First-principles data

When Zn₄SeTe₃ (No. 38) is calculated with DFT-r2SCAN, the directionally averaged hole effective mass (harmonic mean) is 0.255 m_e.
We ran DFT-r2SCAN on Ti₂MoSi₆ (No. 21) (remark: without LO-TO splitting) and found that its highest phonon wavenumber at q = 0 (without LO–TO splitting) is 417 cm⁻¹.
When Nb₁₀SnPb (No. 12) (-2.25% [100] uniaxial strain, lateral dimensions fixed) is calculated with DFT-PBEsol, the calculated energy band gap is 0.00 eV.
When Al₂Te₂ClBr (No. 8) is calculated with HSE06+D3 (remark: without LO-TO splitting), the highest phonon wavenumber at q = 0 (without LO–TO splitting) is 530 cm⁻¹.
We ran GW (G0W0 from HSE06) on InAl₂As₂P (No. 156) and found that its calculated Eg (direct) is 2.113 eV.
When GaInS₂ (No. 160) is calculated with DFT-HSE06, the calculated Eg (direct) is 1.779 eV.
When NbCoMo₄ (No. 35) (ε_biax = +2.4% in the (001) plane) is calculated with PET-MAD-S 1.6 (machine-learned potential) (remark: without LO-TO splitting), the highest phonon wavenumber at q = 0 (without LO–TO splitting) is 223 cm⁻¹.
We ran GW (G0W0 from r²SCAN) on HfS₂ (No. 166) and found that its calculated Eg (direct) is 3.365 eV.
We ran WC on ZrNbCN (P4/mmm) and found that its density of electronic states g(E) within roughly 0.2 eV on either side of the Fermi level is 0.361 states/eV per atom and its avg. Fermi velocity vF is 7.825 10⁵ m/s.
When BaPtInSn2 (Imm2) is calculated with DFT-r2SCAN, the average volume per atom is 27.1 A^3/atom.
When Cu₂SiTeS₂ (No. 9) is calculated with DFT-HSE06, the average volume per atom is 20.3 A^3/atom.
We ran DFT-r2SCAN on Cd₂Zn₃Se₅ (No. 44) and found that its min. optical phonon freq. at Γ (imag. as negative) is 40.13 cm⁻¹, its average lattice thermal conductivity at room temperature is 6.204 W m-1 K-1 and its average lattice thermal conductivity of the isotopically pure crystal at room temperature is 6.330 W m-1 K-1.
We ran DFT-HSE06 on CsCl-type FeAl (remark: doubtful; without LO-TO splitting) and found that its highest phonon wavenumber at q = 0 (without LO–TO splitting) is 328 cm⁻¹.
When Sr3La2O5Te (P4/mmm) is calculated with SevenNet-l3i5 (machine-learned potential) (remark: doubtful: it relaxed to a cell whose proportions differ from the given one's by over 8%), the bulk modulus B is 57 GPa.
When purple plague (AuAl2) (Fm-3m) (-1.5% biaxial strain in the (111) plane, other dimensions held) is calculated with DFT-PBEsol, the density of electronic states g(E) within roughly 0.2 eV on either side of the Fermi level is 0.298 states/eV per atom, the avg. Fermi velocity vF is 10.90 10⁵ m/s, the E(ε) − E(0) is 6.917 meV/atom and the mean in-plane stress (negative in compression) is -4.175 GPa.
When CdO (No. 87) is calculated with SCAN, the calculated energy band gap is 0.53 eV. In experiments on CdO (rock-salt, Fm-3m), the band gap is 0.8 eV (298 K, indirect).